DFT results

crystal & symmetry & system & functional & remark & result \\
\hline
Be4B & P4/nmm & (100) surface plane, 8.3 Å film & PBEsol & - & density of states N(E) averaged over approximately EF ± 0.2 eV 0.178 states/eV per atom \\
Mg3ZnAl & C2/m & (110) surface, 8.4 Å film & r2SCAN+D3(BJ) & - & density of states N(E) averaged over approximately EF ± 0.2 eV 0.419 states/eV per atom \\
RuIr2Co2 & P-3m1 & - & PBEsol & - & density of states N(E) averaged over approximately EF ± 0.2 eV 0.933 states/eV per atom; spin polarization around the Fermi energy -11.57 %; largest single-site spin moment (m_max) 1.620 μB \\
Au5Pd4 & - & slab cut parallel to the (100) plane, about 8 Å thick ({110} on the underlying cubic axes), with Zn for the outermost Au & HSE12s+SOC & - & density of states N(E) averaged over approximately EF ± 0.2 eV 0.298 states/eV per atom \\
Ta2Ti2C3 & C2/m & (001) surface plane, 5.2 Å film & PBEsol & - & density of states N(E) averaged over approximately EF ± 0.2 eV 0.822 states/eV per atom \\
Al3CuFe2 & P4/mmm & (110) surface plane, 4.1 Å film & PBEsol & - & density of states N(E) averaged over approximately EF ± 0.2 eV 0.808 states/eV per atom; spin polarization around the Fermi energy -40.53 %; largest single-site spin moment (m_max) 2.085 μB \\
Mo4W2Ta2Ti & C2/m & (100) surface plane, 6.4 Å film & HSE06 & - & density of states N(E) averaged over approximately EF ± 0.2 eV 0.559 states/eV per atom \\
CuNi2Ge4 & R-3m & (10-11) surface plane, 9.8 Å film & PBEsol & - & density of states N(E) averaged over approximately EF ± 0.2 eV 0.346 states/eV per atom \\
Mn4FeNi5 & C2/m & - & HSE06 & - & density of states N(E) averaged over approximately EF ± 0.2 eV 0.189 states/eV per atom; spin polarization around the Fermi energy 27.14 %; largest single-site spin moment (m_max) 4.005 μB \\
NbSrO3 & Pnma & (100) surface plane, 8.5 Å film & r2SCAN+rVV10 & - & density of states N(E) averaged over approximately EF ± 0.2 eV 0.407 states/eV per atom \\
CuPt4 & R-3m & (10-11) surface plane, 9.4 Å film & BEEF-vdW & - & density of states N(E) averaged over approximately EF ± 0.2 eV 1.396 states/eV per atom \\
MnNiN2 & I-42d & (110) surface, 7.5 Å film & HSEsol & - & density of states N(E) averaged over approximately EF ± 0.2 eV 0.338 states/eV per atom \\
NiPd6Co2 & Fmmm & (001) surface plane, 11.4 Å film & r²SCAN & - & density of states N(E) averaged over approximately EF ± 0.2 eV 0.960 states/eV per atom; spin polarization around the Fermi energy -66.16 %; largest single-site spin moment (m_max) 2.353 μB \\
Pd2InSb & P21/c & (010) surface, 9.4 Å film & LDA & doubtful & density of states N(E) averaged over approximately EF ± 0.2 eV 0.500 states/eV per atom \\
FeCuCa2O3S & - & slab cut parallel to the (100) plane, about 8 Å thick, with Co for the outermost Fe & HSE06 & doubtful & density of states N(E) averaged over approximately EF ± 0.2 eV 0.079 states/eV per atom \\
CrV8 & I4/mmm & (101) surface plane, 8.4 Å film & HISS & - & density of states N(E) averaged over approximately EF ± 0.2 eV 0.846 states/eV per atom \\
Pt2CuAl & I4/mmm & (100) surface, 4.0 Å film & r²SCAN & - & density of states N(E) averaged over approximately EF ± 0.2 eV 0.353 states/eV per atom \\
Ti2TaO6 & P42/mnm & (001) surface plane, 13.4 Å film & r2SCAN+D3(BJ)-ATM & - & density of states N(E) averaged over approximately EF ± 0.2 eV 0.239 states/eV per atom; spin polarization around the Fermi energy 81.16 %; largest single-site spin moment (m_max) 0.504 μB \\
Ni2Fe & Cmcm & (001) surface plane, 3.5 Å film & r²SCAN & - & density of states N(E) averaged over approximately EF ± 0.2 eV 1.110 states/eV per atom; spin polarization around the Fermi energy -70.60 %; largest single-site spin moment (m_max) 3.285 μB \\
InZnZr2 & - & slab cut parallel to the (100) plane, about 11 Å thick ({110} on the underlying tetragonal axes), with Ga for the outermost In & HSE06 & - & density of states N(E) averaged over approximately EF ± 0.2 eV 0.719 states/eV per atom \\
Ag2Te2Se & C2/m & (001) surface plane, 17.1 Å film & PBEsol & - & density of states N(E) averaged over approximately EF ± 0.2 eV 0.663 states/eV per atom \\
bcc V & - & - & r2SCAN+rVV10 & - & density of states N(E) averaged over approximately EF ± 0.2 eV 1.647 states/eV per atom; average vF 4.232 10⁵ m/s \\
InNiSc2 & P4/mmm & (110) surface plane, 9.0 Å film & PBEsol & - & density of states N(E) averaged over approximately EF ± 0.2 eV 0.668 states/eV per atom \\
Sn6CuAu3Ni2 & P-31m & (11-20) surface plane, 7.2 Å film & HSE06 & - & density of states N(E) averaged over approximately EF ± 0.2 eV 0.416 states/eV per atom \\
Rh4Ir & R-3m & - & PBEsol & - & density of states N(E) averaged over approximately EF ± 0.2 eV 1.209 states/eV per atom; VRH shear modulus G 188.0 GPa; Hill-averaged Young's modulus 470.3 GPa; elastic stiffness coefficient c11 594.3 GPa; elastic stiffness coefficient c12 191.6 GPa; elastic stiffness coefficient c13 162.4 GPa \\
AlPt2Mg & P4/mmm & (110) surface plane, 10.2 Å film & optB88-vdW & - & density of states N(E) averaged over approximately EF ± 0.2 eV 0.377 states/eV per atom \\
Ti2Te3 & C2/m & (010) surface plane, 5.6 Å film & r²SCAN & - & density of states N(E) averaged over approximately EF ± 0.2 eV 0.558 states/eV per atom \\
WNbSi2C4 & P3m1 & (11-20) surface plane, 4.7 Å film & vdW-DF2 & - & density of states N(E) averaged over approximately EF ± 0.2 eV 0.238 states/eV per atom \\
Mo2VTi2 & - & slab cut parallel to the (0001) plane, about 14 Å thick (on the ordered crystal's own axes) & PBEsol & - & density of states N(E) averaged over approximately EF ± 0.2 eV 1.232 states/eV per atom \\
SnWS3Se & Imm2 & (110) surface plane, 15.3 Å film & mBEEF & - & density of states N(E) averaged over approximately EF ± 0.2 eV 0.344 states/eV per atom \\
GaCoSc2 & - & slab cut parallel to the (110) plane, about 9 Å thick, with Al for the outermost Ga & r²SCAN & - & density of states N(E) averaged over approximately EF ± 0.2 eV 0.843 states/eV per atom \\
MgTaGe & - & (001) film, about 14 Å thick (on the ordered crystal's own axes), with Cd for the outermost Mg & r²SCAN & - & density of states N(E) averaged over approximately EF ± 0.2 eV 0.543 states/eV per atom \\